Formula & Symmetry & Case & Functional & Remark & Result \\
\hline
Pb$_3$SnSe$_2$Te$_2$ & P4/mmm & uniaxial [110] strain of +1.5% & MS1 & - & energy relative to the unstrained cell 2.429 meV/atom; uniaxial stress, positive in tension 1.678 GPa \\
hexagonal-diamond Ge & P63/mmc & +4.5% biaxial strain in the (11-20) plane, other dimensions held & MS-PBEl & doubtful: the result may have an error that comes from the set-up or the analysis & energy relative to the unstrained cell 49.65 meV/atom \\
CdHg3Te4 & I-42m & -2% biaxial strain in the (100) plane & Stillinger-Weber (force field) & - & energy relative to the unstrained cell 4.512 meV/atom; mean in-plane stress, positive in tension -1.084 GPa \\
alpha-Ta2C & P-3m1 & +1.12% shear strain between [1-100] and [0001] & DFT-PBEsol & - & energy relative to the unstrained cell 0.700 meV/atom; shear stress 1.449 GPa \\
Ag$_9$InSn$_2$ & P$\bar{6}$m2 & (0001)-plane biaxial strain: +3% & PET-OMat-S (machine-learned potential) & - & energy relative to the unstrained cell 8.257 meV/atom; mean in-plane stress, positive in tension 1.699 GPa \\
NiAg$_5$In$_4$ & C2/m & (001)-plane biaxial strain: +1.2% & PET-OMat-S (machine-learned potential) & - & energy relative to the unstrained cell 1.484 meV/atom; mean in-plane stress, positive in tension 0.933 GPa \\
WMo$_2$S$_2$Te$_4$ & P3m1 & uniaxial [11$\bar{2}$0] strain of -1% & r²SCAN+D3(BJ) & - & energy relative to the unstrained cell 1.221 meV/atom; uniaxial stress, positive in tension -1.582 GPa \\
HfZrMoTiO$_8$ & P222 & uniaxial [010] strain of +1.6% & MACE-MPA-0+D3(BJ) (machine-learned potential) & - & energy relative to the unstrained cell 2.352 meV/atom; uniaxial stress, positive in tension 4.213 GPa \\
Sr2GaP2O8F2 & P21/c & +1.5% biaxial strain in the (001) plane & DFT-HSE06 & - & energy relative to the unstrained cell 2.518 meV/atom; mean in-plane stress, positive in tension 2.022 GPa \\
CsH$_2$O$_8$P$_2$Sc & P2$_1$/c & uniaxial [100] strain of +3% & DFT-PBEsol & - & energy relative to the unstrained cell 3.002 meV/atom; uniaxial stress, positive in tension 2.573 GPa \\
Ag$_2$CdSnTeS$_2$Se & Cm & uniaxial [010] strain of +1.2% & SOGGA & - & energy relative to the unstrained cell 0.416 meV/atom; uniaxial stress, positive in tension 0.460 GPa \\
Y$_6$AsP$_4$Bi & C2/m & uniaxial [001] strain of +1.6% & MACE-MPA-0 (machine-learned potential) & - & energy relative to the unstrained cell 2.200 meV/atom; uniaxial stress, positive in tension 1.802 GPa \\
BiNS$_2$F$_6$ & Cmmm & [100]–[010] shear strain: +1.5% & r²SCAN+D3(BJ) & - & energy relative to the unstrained cell 0.013 meV/atom; shear stress 0.021 GPa \\
La$_2$SnBr$_2$ & R$\bar{3}$m & (0001)-plane biaxial strain: +2% & PET-OMat-S+D3(BJ) (machine-learned potential) & - & energy relative to the unstrained cell 4.327 meV/atom; mean in-plane stress, positive in tension 1.016 GPa \\
Ru6In5Sn & Cmmm & +1% biaxial strain in the (001) plane & MACE-MPA-0 (machine-learned potential) & - & energy relative to the unstrained cell 2.484 meV/atom; mean in-plane stress, positive in tension 2.336 GPa \\
LaTaO4 & Cmc21 & +1.5% uniaxial strain along [100] & DFT-PBEsol & - & energy relative to the unstrained cell 2.961 meV/atom; uniaxial stress, positive in tension 4.831 GPa \\
LuScTa$_2$O$_8$ & P2 & (100)-plane biaxial strain: +1.5% & MACE-MPA-0 (machine-learned potential) & - & energy relative to the unstrained cell 3.601 meV/atom; mean in-plane stress, positive in tension 3.141 GPa \\
HfTa$_2$C & Cmmm & uniaxial [100] strain of +2% & PET-MAD-S 1.6 (machine-learned potential) & - & energy relative to the unstrained cell 4.889 meV/atom; uniaxial stress, positive in tension 4.899 GPa \\
Mg2ZnAs2 & Ibam & +3% uniaxial strain along [001], other dimensions held & TM & - & energy relative to the unstrained cell 4.650 meV/atom; uniaxial stress, positive in tension 2.515 GPa \\
ordered CdSe$_{0.8}$Te$_{0.2}$ & R3m & under biaxial strain of +1% in the (11$\bar{2}$0) plane, other dimensions fixed & DFT-r2SCAN & - & energy relative to the unstrained cell 1.595 meV/atom; mean in-plane stress, positive in tension 1.068 GPa \\
RuAl$_2$ & I4/mmm & uniaxial [001] strain of +1% & DFT-HSE06 & - & energy relative to the unstrained cell 0.782 meV/atom; uniaxial stress, positive in tension 2.264 GPa \\
thiogallate-type CdAl$_2$Se$_4$ & - & (001)-plane biaxial strain: +0.8% & DFT (LDA) & - & energy relative to the unstrained cell 0.439 meV/atom; mean in-plane stress, positive in tension 0.357 GPa \\
Zn$_2$LaBiO$_6$ & R$\bar{3}$ & [11$\bar{2}$0]–[1$\bar{1}$00] shear strain: +1.8% & DFT-PBEsol & - & energy relative to the unstrained cell 0.808 meV/atom; shear stress 1.019 GPa \\
Ca$_3$Au$_2$AgTl$_3$ & P$\bar{6}$2m & (0001)-plane biaxial strain: +3% & MACE-MPA-0 (machine-learned potential) & - & energy relative to the unstrained cell 7.025 meV/atom; mean in-plane stress, positive in tension 1.513 GPa \\